DFT results

When Na2ZnSnTe4 in I-4 is calculated with r2SCAN meta-GGA, the length of lattice vector a is 7.221 Å and the cell length c is 11.02 Å.
We ran DFT (PBEsol) on CaNi3Al2 in P6/mmm and found that its density of electronic states g(E) within roughly 0.4 eV on either side of the Fermi level is 0.457 states/eV per atom.
When a (11-20)-oriented MgCd2Se2Te surface in P3m1 (4.4 Å slab) is calculated with HSEsol, the ionization energy is 6.40 eV.
We ran DFT-LDA on oxygen-site arsenic (AsO) (site 2 of 3) in Ca3MgO4 in Pmmm (1/16 substitution) and found that its total spin moment ms of the cell is 1 Bohr magnetons and its largest single-site spin moment (m_max) is 0.590 Bohr magnetons.
We ran DFT-LDA on Ti2Sn2SSe7 in Cm and found that its density of electronic states g(E) within roughly 0.4 eV on either side of the Fermi level is 0.357 states/eV per atom.
We ran r2SCAN meta-GGA on a (010)-oriented Ti3Cu2Al4 surface in C2/m (6.4 Å slab) and found that its specific surface energy is 1.88 J m-2.
When germanium-site indium (InGe) in LuCo2Ge2 in I4/mmm (1/10 substitution) is calculated with optPBE-vdW, the substitution energy E_sub is 1.67 eV.
We ran HISS on a (010)-oriented TiVO4 surface in P21/m (7.3 Å slab) and found that its ionization energy is 7.58 eV.
When nitrogen-site chlorine (ClN) in Ba2PdCuN in P4/mmm (1/6 substitution) is calculated with PET-OMAD-S (machine-learned potential), the substitution energy E_sub is -0.67 eV.
When a (010)-oriented Ge3Si surface in Pmc21 (6.9 Å thick hydrogen-passivated film) is calculated with rMS-RPBEl, the ionization energy is 4.50 eV.
When the neutral vanadium self-interstitial in PbVAsO6 in P312 (27-atom simulation cell) is calculated with AM05, the total spin moment ms of the cell is 5 Bohr magnetons and the largest single-site spin moment (m_max) is 1.771 Bohr magnetons.
We ran SevenNet-l3i5 (machine-learned potential) on MnPt4Ni5 in P4/m and found that its lowest zone-centre optic mode frequency (negative when imaginary) is 82.10 1/cm.
We ran HISS on SrGa6 in P4/nbm and found that its density of electronic states g(E) within roughly 0.4 eV on either side of the Fermi level is 0.186 states/eV per atom.
We ran PET-MAD-S 1.6 (machine-learned potential) on lanthanum polonide in Fm-3m and found that its elastic stiffness coefficient c11 is 126.7 GPa, its elastic stiffness coefficient c12 is 12.46 GPa and its elastic stiffness coefficient c44 is -2.69 GPa.
When the (100) surface of Co2Ge3O8 in C2/m (4.8 Å film) is calculated with HISS, the calculated bandgap energy is 4.83 eV.
We ran HSE06 hybrid DFT on a (010)-oriented TaNb2W2Mo surface in Amm2 (4.5 Å slab) and found that its calculated bandgap energy is 0.00 eV.
When Ti4AgAl5 in P4/mmm is calculated with r2SCAN meta-GGA, the density of electronic states g(E) within roughly 0.2 eV on either side of the Fermi level is 0.650 states/eV per atom.
We ran DFT-LDA on ZrIrCuAl in F-43m and found that its calculated bandgap energy is 0.00 eV.
When a (100)-oriented ZrAuGe2 surface in P4/nmm (13.6 Å slab) is calculated with DFT (PBEsol), the vacuum work function is 4.55 eV.
When Hg3Zn2Te5 in Imm2 is calculated with PET-OMAD-S (machine-learned potential), the lowest zone-centre optic mode frequency (negative when imaginary) is 13.92 1/cm.
When a (10-10)-oriented Y3RhIn2Al3 surface in P-62m (18.5 Å slab) is calculated with r2SCAN+SOC, the vacuum work function is 3.54 eV.
When neutral antisite tantalum on the aluminum sublattice (TaAl) (site 2 of 2) in Al2TaNbO8 in C2 (relative to the pure elements, supercell of 24 atoms) is calculated with PET-OMat-S (machine-learned potential), the E_form is 2.64 eV.
When a (110)-oriented CuGaGe surface in F-43m (8.2 Å slab) is calculated with DFT-LDA, the calculated bandgap energy is 0.00 eV.
When LaRh2P2 in I4/mmm is calculated with HSE06 hybrid DFT, the density of electronic states g(E) within roughly 0.2 eV on either side of the Fermi level is 0.307 states/eV per atom.
We ran HSE06 hybrid DFT on neutral antisite zinc on the scandium sublattice (ZnSc) in Sc4CdZnO8 in F-43m (relative to the pure elements, supercell of 28 atoms) (remark: doubtful: it includes the strain energy of another functional's geometry) and found that its E_form is 8.26 eV.
When Al3B2As5 in R3m is calculated with r2SCAN+D3(BJ)-ATM, the calculated minimum direct band gap is 0.792 eV.
When calcium-site strontium (SrCa) in CaFeCoC2 in I-4m2 (1/5 substitution) is calculated with WC (remark: doubtful: it includes the strain energy of another functional's geometry), the substitution energy E_sub is 0.23 eV.
When fluorine-site sulfur (SF) in SrCrF4 in I4/mcm (1/16 substitution) is calculated with HSE06 hybrid DFT, the calculated widest gap in the density of states around EF is 3.137 eV, the calculated E_LUMO − E_HOMO is 3.137 eV, the total spin moment ms of the cell is 15 Bohr magnetons and the largest single-site spin moment (m_max) is 3.276 Bohr magnetons.
We ran v2-sregTM on a (101)-oriented La5Zn4Al surface in P4/mmm (10.9 Å slab) and found that its vacuum work function is 3.20 eV.
We ran DFT (PBEsol) on phosphorus-site germanium (GeP) (next to 4 Al) in In3Al3N4P2 in P1 (1/4 substitution) (remark: doubtful) and found that its total spin moment ms of the cell is 0.190 Bohr magnetons and its largest single-site spin moment (m_max) is 0.062 Bohr magnetons.
We ran r2SCAN meta-GGA on Hf10Ga6N in P-31m and found that its length of lattice vector a is 7.939 Å, its cell length c is 5.662 Å, its theoretical density is 11.91 g/cc, its average distance from each atom to its closest neighbor is 2.581 Å and its smallest interatomic separation is 2.305 Å.
When the (11-20) surface of SnGe3Se3Te in R3m (10.1 Å film) is calculated with BEEF-vdW, the calculated bandgap energy is 0.74 eV.